Simulation summary

Formula  Symmetry  Method  Result
C₁₁H₁₂ClN₃S₂  P1̄  r2SCAN+rVV10  hole effective mass at 9° from [11̄1̄] 1.0 m0; hole effective mass at 24° from [111̄] 7.6 m0; hole effective mass at 10° from [11̄1] 27 m0
C₁₄H₁₂N₄O₃  P1̄  r2SCAN+rVV10 shifted to the HSE06 gap  RI at 589 nm (vibration direction 29° from b) 1.58; refractive index at 589 nm for light polarized at 18° to a 1.88; n (λ = 589 nm, E at 33° to c) 2.09